DFT results

## P63/mmc Hf2S(10-12) contact to Fm-3m SrTe(100)
r2SCAN+rVV10 with HSE06 band edges results
remark: this method failed a lab check: a barrier's change between two metals on one substrate
n-type Schottky barrier: 0.0524 eV
p-type Schottky barrier: 2.15 eV

## Bi(0001) on Sc2Si2O7(110) (thortveitite structure)
r2SCAN+rVV10 results
remark: this method failed a lab check: a work of adhesion's change between two substrates
work of separation: 0.270 J/m^2
adhesion work (no more than twice the surface energy of the metal): 0.267 J/m^2
Young contact angle θY: 98.1 deg

## MgGaAlTe4 (space group I-4)
r2SCAN meta-GGA results
calculated band gap: 1.81 eV

## P63/mmc Hf(0001) on P63/mmc LaSeF(10-10), fit 2
r2SCAN+rVV10 results
shortest film–substrate distance: 2.16 Å
interface dipole potential step ΔV: 1.59 eV

## Fm-3m CaO(100)/P-43m Cu3NbSe4(100) interface
r2SCAN+rVV10 with HSE06 band edges results
band offset VBM(CaO) − VBM(Cu3NbSe4): -0.994 eV
band offset CBM(CaO) − CBM(Cu3NbSe4): 2.17 eV

## P63/mmc Re(10-10) on P21/c ZrO2(110)
r2SCAN+rVV10 results
remark: this method failed a lab check: work of separation
work of separation: 2.04 J/m^2

## Ni3P (space group I-4)
r2SCAN meta-GGA results
enthalpy of formation: -0.44 eV atom⁻¹
lab value: formation enthalpy = -50.2 kcal/mol (298 K)

## Pm-3m YbPd(110) on Cmcm FeAl6(111)
r2SCAN+rVV10 results
work of separation: 2.51 J/m^2
shortest film–substrate distance: 2.41 Å
ΔΦ (YbPd relative to FeAl6): -1.08 eV